Computed values

When Mg3Y3Au2Cu (P-62m) ((11-20) plane strained biaxially by +2.4%, remaining dimensions unchanged) is calculated with r2SCAN meta-GGA (remark: doubtful), the ΔE vs. the undeformed cell is 12.03 meV atom⁻¹.

When indium β-alumina (InAl11O17) (biaxial ε_∥ = +2%, (10-10) plane) is calculated with DFT (PBEsol), the ΔE vs. the undeformed cell is 8.049 meV atom⁻¹ and the average in-plane stress (σ_xx + σ_yy)/2 (tensile > 0) is 5.827 GPa.

We ran MACE-MPA-0 (machine-learned potential) on Y6WS12 (R-3) (biaxial ε_∥ = -0.8%, (0001) plane) and found that its ΔE vs. the undeformed cell is 0.970 meV atom⁻¹ and its average in-plane stress (σ_xx + σ_yy)/2 (tensile > 0) is -0.831 GPa.

When SiBi4Se7 (P-3m1) (-4.5% biaxial strain in the (0001) plane, other dimensions held) is calculated with r2SCAN+rVV10, the ΔE vs. the undeformed cell is 43.68 meV atom⁻¹ and the average in-plane stress (σ_xx + σ_yy)/2 (tensile > 0) is -6.208 GPa.

When RbYbSe2 (R-3m) (biaxial ε_∥ = -0.5%, (0001) plane) is calculated with OFR2 (remark: 4f levels left out), the ΔE vs. the undeformed cell is 0.494 meV atom⁻¹ and the average in-plane stress (σ_xx + σ_yy)/2 (tensile > 0) is -0.451 GPa.

We ran PET-MAD-S 1.6 (machine-learned potential) on Pt (R-3m) (biaxial ε_∥ = +1%, (0001) plane) and found that its ΔE vs. the undeformed cell is 2.312 meV atom⁻¹ and its average in-plane stress (σ_xx + σ_yy)/2 (tensile > 0) is 2.270 GPa.

We ran DFT (PBEsol) on In2Ga3As5 (Imm2) (biaxial ε_∥ = +3%, (001) plane) and found that its ΔE vs. the undeformed cell is 11.82 meV atom⁻¹ and its average in-plane stress (σ_xx + σ_yy)/2 (tensile > 0) is 2.522 GPa.

When Sc6BC (P2/m) (biaxial ε_∥ = -0.8%, (001) plane) is calculated with PET-MAD-S 1.6 (machine-learned potential), the ΔE vs. the undeformed cell is 1.271 meV atom⁻¹ and the average in-plane stress (σ_xx + σ_yy)/2 (tensile > 0) is -1.256 GPa.